Calculated properties

binary-encounter-Bethe (BEB) theory on Hartree-Fock orbitals with an ωB97M-V threshold gives gaseous RuH(PF3)3 (name: hydridotris(trifluorophosphine)ruthenium) (remark: not checked against measurements; Hartree-Fock's electronic state may differ from DFT's) an electron-impact ionization rate constant (Maxwellian EEDF, T$_{e}$ = 2 eV) of 2.6e-16 m³/s, an electron-impact ionization rate constant (Maxwellian EEDF, T$_{e}$ = 3 eV) of 2e-15 m³/s, an electron-impact ionization rate constant (Maxwellian EEDF, T$_{e}$ = 5 eV) of 1.4e-14 m³/s and an electron-impact ionization rate constant (Maxwellian EEDF, T$_{e}$ = 10 eV) of 9e-14 m³/s.
binary-encounter-Bethe (BEB) theory on Hartree-Fock orbitals with an ωB97M-V threshold gives gaseous MoCl6 (name: molybdenum hexachloride) (remark: not checked against measurements; Hartree-Fock's electronic state may differ from DFT's) an electron-impact ionization rate constant (Maxwellian EEDF, T$_{e}$ = 2 eV) of 3.2e-16 m³/s, an electron-impact ionization rate constant (Maxwellian EEDF, T$_{e}$ = 3 eV) of 3.3e-15 m³/s, an electron-impact ionization rate constant (Maxwellian EEDF, T$_{e}$ = 5 eV) of 2.5e-14 m³/s and an electron-impact ionization rate constant (Maxwellian EEDF, T$_{e}$ = 10 eV) of 1.4e-13 m³/s.
binary-encounter-Bethe (BEB) theory on Hartree-Fock orbitals with an ωB97M-V threshold predicts that gaseous AlMe(OtBu) (name: (tert-butoxo)(methyl)aluminium) (remark: not checked against measurements) has an electron-impact ionization rate constant (Maxwellian EEDF, T$_{e}$ = 2 eV) of 8.3e-16 m³/s, an electron-impact ionization rate constant (Maxwellian EEDF, T$_{e}$ = 3 eV) of 4.7e-15 m³/s, an electron-impact ionization rate constant (Maxwellian EEDF, T$_{e}$ = 5 eV) of 2.5e-14 m³/s and an electron-impact ionization rate constant (Maxwellian EEDF, T$_{e}$ = 10 eV) of 1.3e-13 m³/s.
binary-encounter-Bethe (BEB) theory on Hartree-Fock orbitals with an ωB97M-V threshold predicts that gaseous SnCl3(dmae) (name: trichloro(2-dimethylaminoethoxo)tin) (remark: not checked against measurements) has an electron-impact ionization rate constant (Maxwellian EEDF, T$_{e}$ = 2 eV) of 3.6e-16 m³/s, an electron-impact ionization rate constant (Maxwellian EEDF, T$_{e}$ = 3 eV) of 3.6e-15 m³/s, an electron-impact ionization rate constant (Maxwellian EEDF, T$_{e}$ = 5 eV) of 2.7e-14 m³/s and an electron-impact ionization rate constant (Maxwellian EEDF, T$_{e}$ = 10 eV) of 1.6e-13 m³/s.
binary-encounter-Bethe (BEB) theory on Hartree-Fock orbitals with an ωB97M-V threshold gives gaseous MoH2Cl4 (name: tetrachlorodihydridomolybdenum) (remark: not checked against measurements; Hartree-Fock's electronic state may differ from DFT's) an electron-impact ionization rate constant (Maxwellian EEDF, T$_{e}$ = 2 eV) of 2.4e-16 m³/s, an electron-impact ionization rate constant (Maxwellian EEDF, T$_{e}$ = 3 eV) of 2.5e-15 m³/s, an electron-impact ionization rate constant (Maxwellian EEDF, T$_{e}$ = 5 eV) of 1.9e-14 m³/s and an electron-impact ionization rate constant (Maxwellian EEDF, T$_{e}$ = 10 eV) of 1.1e-13 m³/s.
binary-encounter-Bethe (BEB) theory on Hartree-Fock orbitals with an ωB97M-V threshold predicts that gaseous BCl2(Me-amd) (name: dichloro(N,N'-dimethylacetamidinato)borane) (remark: not checked against measurements) has an electron-impact ionization rate constant (Maxwellian EEDF, T$_{e}$ = 2 eV) of 4.9e-16 m³/s, an electron-impact ionization rate constant (Maxwellian EEDF, T$_{e}$ = 3 eV) of 3.9e-15 m³/s, an electron-impact ionization rate constant (Maxwellian EEDF, T$_{e}$ = 5 eV) of 2.6e-14 m³/s and an electron-impact ionization rate constant (Maxwellian EEDF, T$_{e}$ = 10 eV) of 1.4e-13 m³/s.
binary-encounter-Bethe (BEB) theory on Hartree-Fock orbitals with an ωB97M-V threshold gives gaseous H3PO3 (name: phosphonic acid) (remark: not checked against measurements) an electron-impact ionization rate constant (Maxwellian EEDF, T$_{e}$ = 2 eV) of 7.2e-17 m³/s, an electron-impact ionization rate constant (Maxwellian EEDF, T$_{e}$ = 3 eV) of 7.6e-16 m³/s, an electron-impact ionization rate constant (Maxwellian EEDF, T$_{e}$ = 5 eV) of 6.2e-15 m³/s and an electron-impact ionization rate constant (Maxwellian EEDF, T$_{e}$ = 10 eV) of 4e-14 m³/s.
binary-encounter-Bethe (BEB) theory on Hartree-Fock orbitals with an ωB97M-V threshold gives gaseous GaH2I (name: dihydridoiodogallium) (remark: not checked against measurements) an electron-impact ionization rate constant (Maxwellian EEDF, T$_{e}$ = 2 eV) of 4.5e-16 m³/s, an electron-impact ionization rate constant (Maxwellian EEDF, T$_{e}$ = 3 eV) of 3.3e-15 m³/s, an electron-impact ionization rate constant (Maxwellian EEDF, T$_{e}$ = 5 eV) of 1.8e-14 m³/s and an electron-impact ionization rate constant (Maxwellian EEDF, T$_{e}$ = 10 eV) of 8.1e-14 m³/s.
binary-encounter-Bethe (BEB) theory on Hartree-Fock orbitals with an ωB97M-V threshold predicts that gaseous SbH2Br (name: bromodihydridoantimony) (remark: not checked against measurements) has an electron-impact ionization rate constant (Maxwellian EEDF, T$_{e}$ = 2 eV) of 3.7e-16 m³/s, an electron-impact ionization rate constant (Maxwellian EEDF, T$_{e}$ = 3 eV) of 2.9e-15 m³/s, an electron-impact ionization rate constant (Maxwellian EEDF, T$_{e}$ = 5 eV) of 1.8e-14 m³/s and an electron-impact ionization rate constant (Maxwellian EEDF, T$_{e}$ = 10 eV) of 8.1e-14 m³/s.
binary-encounter-Bethe (BEB) theory on Hartree-Fock orbitals with an ωB97M-V threshold predicts that gaseous ZrCpF2 (name: (cyclopentadienyl)difluorozirconium) (remark: not checked against measurements; Hartree-Fock's electronic state may differ from DFT's) has an electron-impact ionization rate constant (Maxwellian EEDF, T$_{e}$ = 2 eV) of 7.8e-16 m³/s, an electron-impact ionization rate constant (Maxwellian EEDF, T$_{e}$ = 3 eV) of 4.3e-15 m³/s, an electron-impact ionization rate constant (Maxwellian EEDF, T$_{e}$ = 5 eV) of 2.2e-14 m³/s and an electron-impact ionization rate constant (Maxwellian EEDF, T$_{e}$ = 10 eV) of 1.1e-13 m³/s.
binary-encounter-Bethe (BEB) theory on Hartree-Fock orbitals with an ωB97M-V threshold gives gaseous ZnEt(CF3) (name: ethyl(trifluoromethyl)zinc) (remark: not checked against measurements) an electron-impact ionization rate constant (Maxwellian EEDF, T$_{e}$ = 2 eV) of 1.5e-16 m³/s, an electron-impact ionization rate constant (Maxwellian EEDF, T$_{e}$ = 3 eV) of 1.4e-15 m³/s, an electron-impact ionization rate constant (Maxwellian EEDF, T$_{e}$ = 5 eV) of 1e-14 m³/s and an electron-impact ionization rate constant (Maxwellian EEDF, T$_{e}$ = 10 eV) of 6.3e-14 m³/s.
binary-encounter-Bethe (BEB) theory on Hartree-Fock orbitals with an ωB97M-V threshold predicts that gaseous [LiH]2 (name: lithium hydride dimer) (remark: not checked against measurements) has an electron-impact ionization rate constant (Maxwellian EEDF, T$_{e}$ = 2 eV) of 7.3e-16 m³/s, an electron-impact ionization rate constant (Maxwellian EEDF, T$_{e}$ = 3 eV) of 4.1e-15 m³/s, an electron-impact ionization rate constant (Maxwellian EEDF, T$_{e}$ = 5 eV) of 1.8e-14 m³/s and an electron-impact ionization rate constant (Maxwellian EEDF, T$_{e}$ = 10 eV) of 6.3e-14 m³/s.
binary-encounter-Bethe (BEB) theory on Hartree-Fock orbitals with an ωB97M-V threshold gives gaseous SnCl4(OH2) (name: aquatetrachlorotin) (remark: not checked against measurements) an electron-impact ionization rate constant (Maxwellian EEDF, T$_{e}$ = 2 eV) of 2.4e-16 m³/s, an electron-impact ionization rate constant (Maxwellian EEDF, T$_{e}$ = 3 eV) of 2.6e-15 m³/s, an electron-impact ionization rate constant (Maxwellian EEDF, T$_{e}$ = 5 eV) of 2e-14 m³/s and an electron-impact ionization rate constant (Maxwellian EEDF, T$_{e}$ = 10 eV) of 1.1e-13 m³/s.
binary-encounter-Bethe (BEB) theory on Hartree-Fock orbitals with an ωB97M-V threshold predicts that gaseous ScCl2I (name: dichloroiodoscandium) (remark: not checked against measurements; Hartree-Fock's electronic state may differ from DFT's) has an electron-impact ionization rate constant (Maxwellian EEDF, T$_{e}$ = 2 eV) of 4.2e-16 m³/s, an electron-impact ionization rate constant (Maxwellian EEDF, T$_{e}$ = 3 eV) of 3.6e-15 m³/s, an electron-impact ionization rate constant (Maxwellian EEDF, T$_{e}$ = 5 eV) of 2.3e-14 m³/s and an electron-impact ionization rate constant (Maxwellian EEDF, T$_{e}$ = 10 eV) of 1.1e-13 m³/s.
binary-encounter-Bethe (BEB) theory on Hartree-Fock orbitals with an ωB97M-V threshold predicts that gaseous GeH(SiH3) (name: hydrido(silyl)germanium) (remark: not checked against measurements) has an electron-impact ionization rate constant (Maxwellian EEDF, T$_{e}$ = 2 eV) of 5.7e-16 m³/s, an electron-impact ionization rate constant (Maxwellian EEDF, T$_{e}$ = 3 eV) of 3.7e-15 m³/s, an electron-impact ionization rate constant (Maxwellian EEDF, T$_{e}$ = 5 eV) of 1.9e-14 m³/s and an electron-impact ionization rate constant (Maxwellian EEDF, T$_{e}$ = 10 eV) of 8.3e-14 m³/s.
binary-encounter-Bethe (BEB) theory on Hartree-Fock orbitals with an ωB97M-V threshold predicts that gaseous BCpCl2 (name: dichloro(cyclopentadienyl)borane) (remark: not checked against measurements) has an electron-impact ionization rate constant (Maxwellian EEDF, T$_{e}$ = 2 eV) of 4.7e-16 m³/s, an electron-impact ionization rate constant (Maxwellian EEDF, T$_{e}$ = 3 eV) of 3.6e-15 m³/s, an electron-impact ionization rate constant (Maxwellian EEDF, T$_{e}$ = 5 eV) of 2.3e-14 m³/s and an electron-impact ionization rate constant (Maxwellian EEDF, T$_{e}$ = 10 eV) of 1.2e-13 m³/s.